Computed values

LaPt4In (F-43m, #216) by HSE06 hybrid DFT → density of states within about 0.4 eV of the Fermi level 0.358 states/eV per atom
TaNbMo5P7 (P3m1, #156), As_P defect (site 2 of 7), 1-in-21 replacement by optB88-vdW → density of states within about 0.4 eV of the Fermi level 0.439 states/eV per atom
ScNi6P4 (P-6m2), neutral Ni vacancy (11-fold site), 33-atom cell by r2SCAN meta-GGA → density of states within about 0.4 eV of the Fermi level 0.494 states/eV per atom
1T-NbS2 (P-3m1), Ge substituting for S, 1 in 18 by rVV10 → density of states within about 0.4 eV of the Fermi level 0.544 states/eV per atom
4Hc-TaSe2, Cd_Ta defect (site 1 of 2), 1-in-12 replacement by rVV10 → density of states within about 0.4 eV of the Fermi level 0.632 states/eV per atom
Ca2Zn4AlGe3 (P-4m2, #115), Cd_Zn defect (site 3 of 3), 1-in-16 replacement by DFT-LDA → density of states within about 0.4 eV of the Fermi level 0.207 states/eV per atom
CrB-type ZrSi, In_Zr defect, 1-in-12 replacement by HSE06 hybrid DFT → density of states within about 0.4 eV of the Fermi level 0.321 states/eV per atom
FeAl5 (I4/mcm, #140), Va_Al (q = 0) defect (2-fold site), 24-atom host supercell by HSE06 hybrid DFT → density of states within about 0.4 eV of the Fermi level 0.320 states/eV per atom, spin polarisation near the Fermi level -13.05 %, net spin moment of the cell 6.585 μB, largest spin moment on one atom 2.217 μB
CrPt2Pd (P4/mmm), neutral Cr vacancy, 32-atom cell by HSE06 hybrid DFT → density of states within about 0.4 eV of the Fermi level 0.675 states/eV per atom, spin polarisation near the Fermi level 36.98 %, net spin moment of the cell 17.44 μB, largest spin moment on one atom 3.524 μB
AgGa6Sn (P4/mmm, #123), Ga_Ag (q = 0) defect, 32-atom host supercell by vdW-DF2 (remark: doubtful) → density of states within about 0.4 eV of the Fermi level 0.374 states/eV per atom
SrZn5 (P6/mmm, #191), K_Sr defect, 1-in-6 replacement by HSEsol → density of states within about 0.4 eV of the Fermi level 0.333 states/eV per atom
Ti2Nb4N3 (Cm, #8), Sb_Nb defect (site 3 of 3), 1-in-12 replacement by HSE06 hybrid DFT → density of states within about 0.4 eV of the Fermi level 0.324 states/eV per atom